{"formula": "Pt2CuAl", "sg": "P4/mmm", "xc": "RPBE", "unit-cell parameter a [Å]": 4.020, "unit-cell edge length c [Å]": 3.565}
{"formula": "amorphous In-Ga-Zn oxide (In:Ga:Zn = 1:1:2)", "case": "O atom (bonded to 2 In and 1 Ga; 2.91 Å from the defect) at an O vacancy (charge +2; the missing O was bonded to 1 In, 1 Ga and 2 Zn; nearest metals Zn at 2.4 Å, In at 2.4 Å, Zn at 2.6 Å, Ga at 2.8 Å and Ga at 3.6 Å)", "xc": "HSE06 on r²SCAN geometries", "remark": "such values missed their lab check; a learned potential made the glass; includes a lasting rearrangement of the glass", "¹⁷O QCC (C_Q) [MHz]": -5.36}
{"formula": "180° domain wall of (100) orientation in ZrO2 in its polar orthorhombic Pca2_1 structure", "case": "with the tetragonal pattern reversed and the polar layers in register, strained across the polar axis by -3% along a and 0% along b", "xc": "r2SCAN", "remark": "not checked against measurements", "domain wall energy per unit area [mJ/m²]": 188.2, "energy barrier for rigid translation of the entire wall by one step, O crossing the cation plane [mJ/m²]": 30.2, "polarization jump across the wall, with O passing through the cation plane [μC/cm²]": 133.6}
{"formula": "Cu_i in amorphous GeSe", "case": "total charge +1, EF halfway between the band edges, sample mean over cells with the metal at each cell's lowest-energy site", "xc": "PBEsol on r²SCAN geometries", "remark": "not checked against measurements; a learned potential made the glass", "E_sol vs. bulk Cu [eV]": -0.03, "E_sol vs. isolated Cu atom [eV]": -4.11}
{"formula": "monoclinic hafnium oxide", "sg": "No. 14", "case": "oxygen divacancy, charge +1, spin 1/2, on the O site with 4 Hf at a mean 2.20 Å and the O site with 3 Hf at a mean 2.08 Å, about C1 symmetry, nucleus: Hf with 6 O at 2.03 to 2.23 Å, 5.19 Å from the atom with the most spin", "xc": "HSE06", "remark": "hardly checked against measurements for such a metal; the orbital term is left out, and may be large; the isotropic part lacks core polarization", "¹⁷⁷Hf HFC principal value Aii (lowest in magnitude) [MHz]": 10.3, "¹⁷⁷Hf principal hyperfine coupling constant (middle by magnitude) [MHz]": 10.7, "hafnium-177 hyperfine interaction tensor eigenvalue farthest from zero [MHz]": 15.8}
{"formula": "low-density amorphous structure of InGaZnO4 at 4.75 grams per cubic centimetre", "case": "O atom (bonded to 2 In and 1 Ga at 1.84 to 2.30 Å), defect-free, melt-quenched sample 1", "xc": "HSE06 on r²SCAN geometries", "remark": "such values missed their lab check; a learned potential made the glass; the sign means little, as η is near 1", "¹⁷O QCC (C_Q) [MHz]": 4.35}
{"formula": "beta-silicon nitride", "case": "Ge substituting for N, N site, CN = 3 (Si), d_avg = 1.73 Å, M = 0 μB (q = +3), 1 μB (q = +2), metastable at q = +3", "xc": "r2SCAN", "remark": "one charge is never the lowest (negative U); one vibration describes it poorly; one charge would lose its carrier to a band; such barriers missed their lab check, and real ones can be far lower", "classical thermal barrier for hole capture from the 1D configuration-coordinate model, starting charge state +2 [eV]": 0.80}
{"formula": "gas-phase reaction Hf(CH3O)3Cp + SiF(OH)(OSiH3)2 → Hf(OSiF(OSiH3)2)(CH3O)2Cp + CH3OH", "case": "second reactant: a molecular model of a silanol beside a fluoride; surface modeled: silica", "xc": "ωB97X-D3(BJ)", "entropy of reaction at 298 K and 1 bar [J/(mol K)]": -61.2, "change in zero-point energy on reaction [kJ mol⁻¹]": 4.5}
{"formula": "amorphous In-Ga-O with In:Ga = 3:1", "case": "In atom (neighbours O at 2.15, 2.16, 2.18, 2.22, 2.22 and 2.27 Å; nearest metal In at 3.25 Å; 2.56 Å from the defect) at interstitial H (charge +1; as a hydroxyl; nearest metals In at 2.5 Å, In at 2.6 Å, In at 2.8 Å, In at 2.9 Å and In at 2.9 Å)", "xc": "HSE06 on r²SCAN geometries", "remark": "such values missed their lab check, which had only other elements; a learned potential made the glass", "C_Q(¹¹⁵In) [MHz]": 160, "electric field gradient asymmetry parameter": 0.37}
{"formula": "gas-phase EI fragmentation pathway VO2F + e⁻ → VO2 + F⁺ + 2e⁻", "xc": "ωB97M-V//ωB97X-D3(BJ)", "remark": "not checked against measurements", "reaction threshold energy from thermochemistry at 0 K [eV]": 22.95}
{"formula": "aqueous cleavage of the Sn-O bond of Sn(OH)3-OIn(OH)2(H2O) (a cluster model of an oxide of In, Ga, Zn or Sn, such as IGZO or ITO) by HF2⁻", "case": "pathway with the entering group first bound to the metal, at 1 M etchant with 3 more explicit waters", "xc": "LC-ωPBE-D3(BJ)/SMD//B3LYP-D4", "remark": "this method missed its lab check; the change with temperature is unreliable; the metal has fewer neighbors than in many solids, so may react far more easily than its film; the metal may hold too few waters; ωB97M-V's barriers on metals are below measured ones; forms with a further bridge, which can be much lower, were left out", "log10 of the per-bond transition state theory rate in s⁻¹ at 80 °C in 1 M etchant": 4.3}
{"formula": "tantalum nitride (TaN)", "sg": "No. 187", "case": "vacancy-mediated migration of Mo, Ta-site substitutional–vacancy pair, vacancy also on the Ta site", "xc": "optB86b-vdW on r²SCAN geometries", "remark": "not checked against measurements; activation energies built on it missed their lab check", "migration energy in the (001) plane [eV]": 3.62, "upper bound on the 3D migration barrier [eV]": 3.80, "E_saddle,max (solute hops) − E_min (solute–vacancy pair) [eV]": 3.62}
{"formula": "GeH4 on an unpassivated Si0.5Ge0.5(100) film surface, buckled dimers, primitive (2×2) reconstruction", "case": "adsorbed without dissociation, 0.82/nm²", "xc": "HSE06-D3//r²SCAN+rVV10", "remark": "the same calculation in r2SCAN+rVV10 missed its lab check; one random arrangement of the alloy", "adsorption energy (negative if bound) [eV]": -0.60}
{"formula": "clean Ru(0001) surface", "case": "Br atom (bonded to Hf, and to 3 Ru of the surface; one of 2 alike) of intact adsorbed HfBr4, surface coverage 0.99 nm⁻²", "xc": "r²SCAN ΔSCF on r²SCAN+rVV10 geometries", "remark": "its lab check passed, but had no case like this", "Br 3d5/2 core-level binding energy relative to EF (calibrated against one experimental peak) [eV]": 69.70}
{"formula": "4H-silicon carbide", "sg": "No. 186", "case": "B substituting for C neighboring B substituting for C, 4H polytype, charge -1, spin 1/2, on the quasi-cubic site of C and the quasi-cubic site of C, about Cs symmetry, nucleus: Si with 3 C at 1.88 to 1.91 Å and 1 B at 1.96 Å, 1.96 Å from the atom with the most spin, mean of 2 alike", "xc": "r²SCAN on HSE06 geometries", "remark": "the isotropic part lacks core polarization", "isotropic HFCC of ²⁹Si [MHz]": -53.5, "axial spin-dipolar term b of the ²⁹Si A-tensor (A∥ = a_iso + 2b) [MHz]": -11.4}
{"formula": "gas-phase dissociative ionization e⁻ + 4-MeOC6H4NH2 → C6H6NO⁺ (SMILES Nc1ccc([O])cc1) + CH3 + 2 e⁻", "case": "parent molecule: 4-methoxyaniline", "xc": "B2GP-PLYP-D3(BJ)//ωB97X-D3(BJ)", "remark": "this method's mean absolute error is over its lab check's limit", "reaction threshold energy from thermochemistry at 0 K [eV]": 9.38}
{"formula": "non-crystalline SiO2 carrying 4.1 fluorine atoms per nm² of surface", "case": "C atom (in C3H6O; bonded to 3 H and C; C-C 1.51 Å) of reacted acetone (inserted into a surface Si-O bond), surface coverage 0.69 nm⁻²", "xc": "HSE06 ΔSCF on r²SCAN+rVV10 geometries", "remark": "its lab check passed, but had no case like this; one small patch, and a learned potential made the glass; the surface is metastable, as it has a lower form; other products may be lower", "C 1s BE (vs. E_vac of the adsorbate-free surface, one-point calibration to experiment) [eV]": 290.48}
{"formula": "Cu8BaAs4", "sg": "No. 87", "case": "at the r2SCAN equilibrium geometry", "xc": "r²SCAN + SOC + Boltzmann transport with a constant relaxation time", "remark": "the same calculation in r2SCAN missed its lab check on Hall coefficients for a constant mean free path; so anisotropic that a polycrystal's value can lie far from the mean", "ordinary RH (B ∥ a, B → 0, 295 K) [×10⁻¹⁰ m³/C]": 4.67, "low-field ordinary Hall coefficient RH at 295 K for B ∥ c [×10⁻¹⁰ m³/C]": 12.2, "directional mean of the ordinary Hall coefficient for ωcτ ≪ 1 at 295 K (RH < 0 for electrons) [×10⁻¹⁰ m³/C]": 7.17}
{"formula": "W(CO)6 adsorbate on Si(111) with a complete Si–H termination layer", "case": "adsorbed without dissociation, 0.87/nm²", "xc": "ωB97M-V//r²SCAN+rVV10", "remark": "not checked against measurements", "adsorption energy (negative if bound) [eV]": -0.35}
{"formula": "aqueous ligand substitution [NbO(OH)4(H2O)]⁻ + H4SiO4 → [NbO(H3SiO4)(OH)3(H2O)]⁻ + H2O", "case": "ligand, in any protonation state: silicate", "xc": "LC-ωPBE-D3(BJ)/SMD//B3LYP-D4 with no outer waters", "remark": "not checked against measurements, and ωB97M-V/SMD's mean absolute error on binding constants is 8.1 log units", "common logarithm of the reaction equilibrium constant at 25 °C": 4.7}
{"formula": "amorphous In-Ga-Zn oxide (In:Ga:Zn = 1:3:6)", "case": "O atom (of a hydroxyl; neighbours Zn at 1.95 Å (which has 4 O), Zn at 2.00 Å (4 O), Zn at 2.33 Å (5 O); H at 0.976 Å; 0.98 Å from the defect) at interstitial H (charge -1; as a hydroxyl; nearest metals Zn at 2.3 Å, Zn at 2.4 Å, Ga at 2.4 Å, Zn at 2.7 Å and Zn at 2.9 Å)", "xc": "r2SCAN", "remark": "such values missed their lab check; a learned potential made the glass; metals trap two of the electrons, and in HSE06 such forms are almost never as stable as charge +1", "¹⁷O QCC (C_Q) [MHz]": -5.36, "electric field gradient asymmetry parameter": 0.22}
{"formula": "reaction Ir(hfac)* → Ir(CF3C(O)CC(CF3)O)* + H* on Ir(111)", "case": "hfac: hexafluoroacetylacetonate", "xc": "RPBE//rev-vdW-DF2", "remark": "this method puts whole depositions too far uphill", "surface reaction energy ΔE, each adsorbate in its own cell [eV]": 1.36}
{"formula": "shorted FeCAP made of (001)-oriented Pca21 ZrO2 and Pd(111) electrodes", "case": "8 cation planes thick, fcc Pd strained to fit the film, abrupt single-domain model, polarization counted from cubic fluorite, planes counted from the interface that the polarization points away from", "xc": "r²SCAN+rVV10", "remark": "not checked against measurements; the electrode is strained by up to 5.9%", "mean cation Bader charge q_Bader in cation plane 1 [e]": 2.60, "mean cation Bader charge q_Bader in cation plane 2 [e]": 2.68, "mean cation Bader charge q_Bader in cation plane 3 [e]": 2.68, "mean cation Bader charge q_Bader in cation plane 4 [e]": 2.68, "mean cation Bader charge q_Bader in cation plane 5 [e]": 2.68, "mean cation Bader charge q_Bader in cation plane 6 [e]": 2.68}
{"formula": "pseudomorphic Mg on W(100)", "xc": "PBEsol", "remark": "the same calculation in r2SCAN+rVV10 missed its lab check on wetting", "energy change per atom on transferring metal from its unstrained bulk to monolayer 1 (negative when it wets) [eV]": -1.37, "differential formation energy per atom of monolayer 2 (reference: unstrained bulk metal) [eV]": 0.02, "differential formation energy per atom of monolayer 3 (reference: unstrained bulk metal) [eV]": 0.04, "Δγ for the first monolayer, bulk-metal reference [J/m²]": -2.20, "first-layer binding energy per atom with respect to isolated gas-phase atoms (positive if bound) [eV]": 3.08, "energy of the substrate-capped first monolayer relative to the uncapped overlayer, per film atom [eV]": 3.64}
{"formula": "CH3C(CH2)OH adsorbed on RhAl(110) exposing both Al and Rh atoms", "xc": "rev-vdW-DF2", "remark": "this method missed its lab check", "adsorption energy E_ads (negative = bound) [eV]": -1.10, "E_form (ref. CH4(g), H2O(g), H2(g)) [eV]": 2.24}
{"formula": "one CO molecule on free-standing pristine graphene", "xc": "rev-vdW-DF2 on r²SCAN+rVV10 geometries", "remark": "r2SCAN+rVV10 missed its lab check on the few such cases measured", "ΔE_ads in the physisorption well (negative when bound) [eV]": -0.126}
{"formula": "HNMe2 adsorbed on bare α-Al2O3(0001)", "case": "adsorbed without dissociation, 0.73/nm²", "xc": "r²SCAN+rVV10", "distortion energy of the surface on adsorption [eV]": 0.31, "E(adsorbate in adsorbed geometry) − E(relaxed free adsorbate) [eV]": 0.05, "interaction energy between the deformed adsorbate and the deformed surface [eV]": -2.56, "nonlocal correlation contribution to the adsorption energy (dispersion) [eV]": -0.26}
{"formula": "amorphous In-Zn-O with In:Zn = 5:1", "case": "O atom (bonded to 4 In; to 5 In without the defect; 3.59 Å from the defect) at an O vacancy (charge +2; the missing O was bonded to 3 In and 1 Zn; nearest metals Zn at 2.5 Å, In at 2.6 Å, In at 2.7 Å, In at 2.7 Å and In at 3.0 Å)", "xc": "r2SCAN", "remark": "not checked against measurements; a learned potential made the glass; without the cell's charged background, about 0.2 eV higher per unit of positive charge; with the core hole its sign may differ", "O 1s binding energy shift in the initial-state approximation, relative to the O mean in the pristine film [eV]": 0.03, "initial-state O 1s core-level binding energy shift relative to the same atom in the defect-free structure [eV]": 0.02}
{"formula": "H interstitial in an amorphous In-Ga mixed oxide (In:Ga = 1:5 by moles of metal)", "xc": "DD-PBE0", "remark": "a learned potential made the glass; not checked against measurements; a larger cell would probably lower r2SCAN's barrier at some sites", "σ over sites of the lowest single-hop barrier for metal-bonded H to hydroxyl, charge -1 [eV]": 0.32}
{"formula": "a free-standing (001) film of 6 cation layers cut from polar orthorhombic (Pca21) Hf0.5Zr0.5O2", "case": "polar axis c, Hf and Zr in alternate planes, in-plane lattice relaxed, with areas as cut, with 1 × (OH⁻ added on the positive face and H⁺ added on the negative face) per 26 Å² cell", "xc": "one-shot HSE06 on r²SCAN+rVV10 orbitals and geometries", "remark": "this method missed its lab check; sensitive to the arrangement of H; the k-mesh can miss a band edge", "E_vac − E_VBM(bulk) at the positive polar surface [eV]": 7.56, "depth of the bulk valence band maximum below the vacuum level of the negative polar face [eV]": 7.37}
{"formula": "alpha-quartz GeO2", "sg": "P3121", "case": "Al on Ge's site", "xc": "r2SCAN", "remark": "the spin is unsure; this charge state isn't settled", "on-site magnetic moment of Al in the +3 charge state, integrated over the PAW sphere [μB]": 0.00}
{"formula": "reactant-side complex (gas-phase ligand exchange, TaF5 + SiH3N(CH3)2 → Ta(N(CH3)2)F4 + SiH3F)", "case": "calculated as a singlet", "xc": "r²SCAN-D4//ωB97X-D3(BJ)", "remark": "not checked against measurements", "enthalpy minus the summed enthalpies of the isolated reactants, all at 298 K [kJ mol⁻¹]": -114.7}